| Compound | Symmetry | System | Theory | Remark | Result |
|---|---|---|---|---|---|
| tungsten semicarbide | P3̄1m, No. 162 | F trapped at a vacancy of C, most favorable of the nonequivalent C sites, F surrounded by 6 W and 1 C atoms | r2SCAN meta-GGA | - | vibrational energy ħω of F in the fixed host (lowest of three modes) 33 meV; vibrational energy ħω of F in the fixed host (middle of three modes) 35 meV; vibrational energy ħω of F in the fixed host (highest of three modes) 35 meV |
| the reaction SiCl4* → SiCl3* + Cl* on Si-terminated Mo3Si(110) precovered with 8.9 Si per nm² | - | 1.35 nm² cell | rev-vdW-DF2 | this method missed its lab check on clean surfaces' barriers | activation barrier from the adsorbed reactant 1.10 eV; energy of the transition state relative to the gas-phase reactant 0.61 eV |
| monoclinic zirconium oxide | - | Mn-on-Zr substitution, total magnetization (μB): 3 for q = 0, 4 for q = -1 | DD-r2SCAN | the host also self-traps holes; such values missed their lab check | vertical emission energy if radiative (hole capture at charge -1) 0.92 eV; vertical photoionization energy (hole release from charge 0) 3.59 eV |
| H atom in an interstitial position near the boundary between orthorhombic Hf₀.₅Zr₀.₅O₂(100) and amorphous SiO₂ | - | host a-SiO₂, depth from interface 1: 1.8 Å, bonded neighbors: 1 O at q = +1, 1 Si at q = -1 | HSE06 hybrid DFT | one site in one model; the H stays a proton, with its electrons on the stack's own atoms; its depth differs with its charge; this method missed its lab check | effective correlation energy U (charge 0) -2.84 eV |
| product complex of the gas-phase protolysis Ti(N(CH3)2)2Cl2 + CH3OH → Ti(N(CH3)2)(CH3O)Cl2 + HN(CH3)2 | - | spin-zero state | r2SCAN-D4//ωB97X-D3(BJ) | not checked against measurements | enthalpy at 298 K relative to the separated reactants -113.1 kJ/mol |
| Al₀.₇₅Sc₀.₂₅N, layered hexagonal, buckling suppressed by constraint, cation-site dopants Mg (8.33%) and Si (8.33%) | - | σ = 0, single SQS configuration, Al₂₈Sc₁₂Si₄Mg₄N₄₈ | DFT-LDA | not checked against measurements | lattice constant a 3.382 Å; lattice constant c 4.201 Å |
| cyclo[C(CH3)(SiCl3)CHCHCHCH] adsorbed on Si-terminated ZrSi2(021) (axes c < a < b) | - | - | rev-vdW-DF2 | - | shortest bond from adsorbate C to surface Si 2.01 Å; longest C-C bond length within the adsorbate 1.59 Å; C-Si bond length within the adsorbate 1.90 Å; Si-Cl bond length within the adsorbate 2.06 Å |
| amorphous In-Zn mixed oxide with a molar In-to-Zn ratio of 1:2 | - | In atom (bonded to 3 O and 2 H; to 5 O without the defect; 1.82 Å from the defect) at an O vacancy with two H 4.3 Å away (charge 0; as two H on metals; the missing O was bonded to 4 In; the metals nearest to the vacant site are In at 2.2 Å, In at 2.7 Å, In at 2.7 Å, In at 2.9 Å and Zn at 3.0 Å) | r2SCAN meta-GGA | not checked against measurements; a learned potential made the glass; includes a lasting rearrangement of the glass; with the core hole its sign may differ | initial-state In 1s binding-energy shift (relative to its element's mean in the defect-free film) 0.41 eV; initial-state In 1s binding-energy shift (relative to the same atom without the defect) 0.17 eV |
| SiH₂CH₃ on tetragonal WSi₂(112), Si-terminated, precovered with N(CH₃)₂ (4.0 nm⁻²) | - | 1.24 nm² surface supercell | r2SCAN+rVV10//rev-vdW-DF2 | the same calculation in rev-vdW-DF2 missed its lab check on clean surfaces; an adsorbed state may be short-lived | change in adsorption energy from the clean surface (positive if weaker) 0.53 eV |
| Si0.5Ge0.5(100)-(2×1), with one H on each dimer atom | - | band of the antisymmetric Hf-N stretch of N bonded to two C and Hf (mixed with the rock of CH3 bonded to N; symmetric N-C stretch of CH3 bonded to N; 2 modes per cell) at the reacting site after the step Si-H* + Hf(NMe2)4 → Si-Hf(NMe2)3* + HNMe2, 1.2 nm² cell | r2SCAN+rVV10 | one random arrangement of the alloy; the product may have lower forms | mean length of the stretching bonds 2.006 Å; Cartesian force constant between the bond's two atoms (along the bond) 20.2 eV/Å²; share of the named motion in the band 49 % |
| reaction cyclo[C(CHC)CCHCHCH]* → cyclo[CCCHCHCH]* + CHC* on Al-terminated Ni2Al3(10-11) | - | - | harmonic transition-state theory on optB88-vdW//rev-vdW-DF2 | the same calculation in rev-vdW-DF2 missed its lab check on barriers | log10 of the forward rate constant in s⁻¹ (200 °C) -4.0; log10 of the forward rate constant in s⁻¹ (300 °C) -1.1; log10 of the forward rate constant in s⁻¹ (400 °C) 1.0; log10 of the backward rate constant in s⁻¹ (300 °C, per site at unit coverages) -1.0 |
| baddeleyite-type hafnium dioxide | - | Lu-on-Hf substitution adjacent to a Li interstitial, charge +1, spin 1/2, about C1 symmetry, nucleus: O with 1 Li at 1.80 Å, 2 Hf at 2.05 to 2.16 Å and 1 Lu at 2.21 Å, 2.82 Å from the atom with the most spin | DD-PBE0 on HSE06 geometries | the sign means little, as η is near 1 | quadrupole coupling eQVzz/h of ¹⁷O 0.90 MHz |
| wurtzite aluminium nitride | P6₃mc, No. 186 | Zr-on-Al substitution adjacent to a H interstitial, charge -1, spin 1/2, about Cs symmetry, nucleus: N with 3 Al at 1.81 to 1.90 Å and 1 Zr at 2.09 Å, 2.09 Å from the atom with the most spin, mean of 2 alike | DD-PBE0 on HSE06 geometries | - | isotropic ¹⁴N hyperfine coupling a 2.99 MHz; axial ¹⁴N hyperfine coupling b (A∥ = a + 2b) 1.66 MHz; quadrupole coupling eQVzz/h of ¹⁴N -0.87 MHz; net spin on the atom (in its Voronoi cell) 0.044 electrons |
| R3m γ-InSe with 6.25% As_Se (As concentration 1.1×10²¹ cm⁻³) | - | bulk, neutral dopants in a periodic supercell, site with 3 In neighbors below the layer midplane (along z), pristine r2SCAN+rVV10 lattice constants, 3m site symmetry, SOC neglected | TASK on r2SCAN+rVV10 geometries | not checked against measurements; another form is close in energy, and other methods may prefer it | spectral weight kept by the unfolded band (at the Fermi surface) 58 %; share of the band on As (at the Fermi surface) 22 %; share of the band on the replaced atom before doping (at the Fermi surface) 4.5 % |
| Si(100)(2×1) with 0.5 ML OH and 0.5 ML H paired on each dimer, with OH confined to one side of the row | - | Sn atom (in C6H18N3Sn; bonded to 3 N, and to O of the surface) of the adsorbed product of the step O-H* + Sn(NMe2)4 → O-Sn(NMe2)3* + HNMe2, adsorbed at a surface density of 0.85 × 10¹⁴ per cm² | r2SCAN on r2SCAN+rVV10 geometries | the surface is metastable, as it has a lower form; the product may have lower forms; less sure, as electrons probably drifted into a level that the hole pulls down | Bader charge of Sn (with the core hole, counting its charge) 2.39 e; adsorbate's gain of Bader electrons with the core hole (which overstates the charge transfer) 0.24 |
| gaseous Cr(CO)4(NH3)⁻ | - | doublet, anion of: amminetetracarbonylchromium | ωB97X-D3(BJ) | - | shortest Cr-C distance (center to ligand) 1.808 Å; longest Cr-C distance (center to ligand) 1.873 Å; Cr-N distance 2.206 Å; smallest C-Cr-C angle 87 degrees; largest C-Cr-C angle 163 degrees; smallest C-Cr-N angle 91 degrees |
| aqueous wet-etch step in which water breaks the Si-Cl bond of the post-halogen-etch silicon model cluster Si(SiH₃)₃-Cl | - | microsolvated by 6 additional waters, in pure water, direct adduct-free channel | ωB97M-V/SMD//B3LYP-D4 | this method missed its lab check | Gibbs energy barrier at 25 °C (largest rise from the reactants or any minimum reached first) 31.7 kJ/mol; log10 of the Eyring rate per bond in s⁻¹ (25 °C, in pure water) 7.2 |
| gaseous Mg(SiMe3)2 | - | name: bis(trimethylsilyl)magnesium | ωB97M-V//ωB97X-D3(BJ) | - | change in the cation's energy on relaxing from the neutral's geometry -0.55 eV |
| Mo_Ti in Ti₅Si₃(0001) (Si/Ti-terminated, site depth 5.1 Å) | - | - | rev-vdW-DF2 | this method missed its lab check on pure metals | substitution energy (Mo taken from solid Mo, Ti returned to solid Ti) 0.75 eV |
| amorphous In-Zn mixed oxide with a molar In-to-Zn ratio of 2:1 | - | In atom (bonded to 5 O; 3.66 Å from the defect) at an O vacancy (charge 0; the missing O was bonded to 3 In and 1 Zn; nearest metals In at 1.6 Å, In at 2.1 Å, In at 2.4 Å, Zn at 2.7 Å and In at 3.7 Å) | r2SCAN meta-GGA | not checked against measurements; a learned potential made the glass; it may ionize in a larger cell; with the core hole its sign may differ | initial-state In 1s binding-energy shift (relative to its element's mean in the defect-free film) -0.19 eV; initial-state In 1s binding-energy shift (relative to the same atom without the defect) 0.02 eV |
| two-layer MoSSe stack with atomic planes Se, Mo, S, S, Mo, Se from bottom to top, under interlayer sliding from AbA BcB into AbA CaC stacking | - | P = 4 GPa along the layer normal, ABC notation starting at the bottom, uppercase for anion sites | r2SCAN+rVV10 | this method missed its lab check | width of a shear domain wall (Frenkel-Kontorova model) 2.55 nm |
| Zn on Hf's site near the interface of amorphous HfO2 on amorphous InGa3Zn2O8 | - | 5.6 Å into the amorphous HfO2 from interface 2, at a site bonded to 7 O | TASK | one site in one model; includes a wider rearrangement of the stack; involves a charge at which the stack's own anions bond to each other; not converged with the cell's size; the same calculation in HSE06 missed its lab check | effective correlation energy U (charge +1) -0.44 eV; effective correlation energy U (charge 0) 0.73 eV; effective correlation energy U (charge -1) -0.12 eV |
| HfO2/SiO2 on Si(001) | - | O atom (bonded to 3 Hf at 1.96 to 2.07 Å; 1.5 Å from the defect's centre; 2.2 Å into the amorphous HfO2 from the SiO2/HfO2 interface nearest the channel's upper face) at an O vacancy (charge +2; 1.6 Å into the amorphous HfO2 from the SiO2/HfO2 interface nearest the channel's upper face) in a stack | HSE06 ΔSCF | atoms' shifts narrowly missed their lab check; one small model of the interface; includes a wider rearrangement of the stack; atoms move off their sites; the defect has rebonded away from its first site; a final state kept from drawing electrons into an empty level; not converged with the cell's size | core-level O 1s binding-energy shift (relative to the same atom without the defect) 0.41 eV |
| rutile (titania) | - | W-on-Ti substitution, total magnetization (μB): 1 for q = +1, 2 for q = 0 | HSE06 hybrid DFT | depends on the cell's size; from an extrapolated curve; such barriers missed their lab check, and real ones can be far lower | classical capture barrier from the configuration-coordinate curves (electron capture at charge +1) 0.10 eV; Marcus capture barrier (electron capture at charge +1) 0.11 eV |